Calculated properties

YLi3P2 [P-3m1]; DFT (PBEsol); lowest optical phonon at the zone centre (negative if imaginary): 161.8 cm⁻¹
GaPd2SrP [I4mm]; DFT (r2SCAN); lowest optical phonon at the zone centre (negative if imaginary): 71.04 cm⁻¹
BaIrNiCu [R3m]; MACE-MPA-0 (machine-learned potential); lowest optical phonon at the zone centre (negative if imaginary): 43.61 cm⁻¹
InTlSeCl6 [I-4], -2.4% axial strain along [001] at fixed cross-section; DFT (r2SCAN); lowest optical phonon at the zone centre (negative if imaginary): 13.02 cm⁻¹; mean electronic relative permittivity: 4.650; long-wavelength refractive index (mean over directions): 2.156
K2CaIBr3 [Cm], +3% uniaxial strain along [010]; DFT (r2SCAN); lowest optical phonon at the zone centre (negative if imaginary): 42.60 cm⁻¹; mean electronic relative permittivity: 2.874; long-wavelength refractive index (mean over directions): 1.695
TiMo2Cu [F-43m]; EAM (force field); lowest optical phonon at the zone centre (negative if imaginary): 194.6 cm⁻¹
TaZrCrMo3 [R3m]; DFT (PBEsol); lowest optical phonon at the zone centre (negative if imaginary): 128.3 cm⁻¹
rock-salt lead(II) selenide, biaxially strained by -1.2% in the (110) plane; PET-OMAD-S (machine-learned potential); lowest optical phonon at the zone centre (negative if imaginary): 47.08 cm⁻¹
SnSrSb2O8 [C2/m]; DFT (r2SCAN); lowest optical phonon at the zone centre (negative if imaginary): -47.78 cm⁻¹; mean electronic relative permittivity: 3.493; long-wavelength refractive index (mean over directions): 1.869
FeSi-type RuSi [P213], -1% biaxial strain in the (111) plane; PET-MAD-S 1.6 (machine-learned potential); lowest optical phonon at the zone centre (negative if imaginary): 133.6 cm⁻¹
TaScMg2O6 [R3]; DFT (r2SCAN); lowest optical phonon at the zone centre (negative if imaginary): 196.6 cm⁻¹; mean electronic relative permittivity: 4.002; long-wavelength refractive index (mean over directions): 2.001; birefringence (extraordinary less ordinary index): -0.030
ordered CdS0.25Te0.75 [Pmm2]; Stillinger-Weber (force field); lowest optical phonon at the zone centre (negative if imaginary): 58.51 cm⁻¹
PbZrMgO5 [P-1]; SevenNet-0 (machine-learned potential); lowest optical phonon at the zone centre (negative if imaginary): 82.24 cm⁻¹
SnH4 [C2/c]; DFT-LDA; lowest optical phonon at the zone centre (negative if imaginary): 32.48 cm⁻¹
BeZn4S4Te [R3m], -2.4% uniaxial strain along [11-20]; DFT (r2SCAN); lowest optical phonon at the zone centre (negative if imaginary): 37.12 cm⁻¹
Si2SeS2 [Cc]; MACE-MPA-0 (machine-learned potential); lowest optical phonon at the zone centre (negative if imaginary): 39.55 cm⁻¹